DFT results

trigonal Sn4Si3C (P3m1), biaxial ε∥ = +0.75%, (0001) plane
functional: hybrid DFT (HSE06)
calculated E_gap: 0.00 eV

trigonal TiSi2C3 (P3m1), -2% uniaxial strain parallel to [0001]
functional: WC
calculated E_gap: 1.21 eV

tetragonal Ga2MgSiN4 (I-42m), biaxial ε∥ = +3%, (001) plane
functional: hybrid DFT (HSE06)
calculated E_gap: 3.91 eV

tetragonal TiAg2BeS4 (I-42m), -2% uniaxial strain parallel to [100]
functional: DFT (r2SCAN)
calculated E_gap: 1.14 eV

orthorhombic MgCu2SiSe2Te2 (Fmm2)
functional: evGW@r2SCAN
calculated E_gap: 1.38 eV

monoclinic HfZn3Mg3O8 (C2/m)
functional: r2SCAN+D3(BJ)
calculated E_gap: 2.79 eV

cubic CuMoZrHf (F-43m), lattice fixed to that of HfZrMoIr
functional: hybrid DFT (HSE06)
calculated E_gap: 0.00 eV

tetragonal W3Si2 (P4/mbm)
functional: hybrid DFT (HSE06)
calculated E_gap: 0.00 eV

trigonal In2CF2 (P-3m1)
functional: DFT (LDA)
calculated E_gap: 0.00 eV

CdZn3SeTe3 (R3m)
functional: DFT-PBEsol
calculated E_gap: 0.84 eV

InGaAlN3 (P3m1)
functional: LMBJ
calculated E_gap: 1.81 eV

orthorhombic magnesium aluminium oxide (Cmcm), +0.5% uniaxial strain parallel to [001]
functional: DFT-PBEsol
calculated E_gap: 5.03 eV

SrZn2Pd3 (P6/mmm)
functional: hybrid DFT (HSE06)
calculated E_gap: 0.00 eV

monoclinic AlInBP3 (Cm), lattice fixed to that of InAlBAs3
functional: DFT (r2SCAN)
calculated E_gap: 0.94 eV

hexagonal WZrN2 (P-6)
functional: hybrid DFT (HSE06)
calculated E_gap: 0.00 eV

triclinic InB3AsPSb2 (P1)
functional: r2SCAN+rVV10
calculated E_gap: 0.19 eV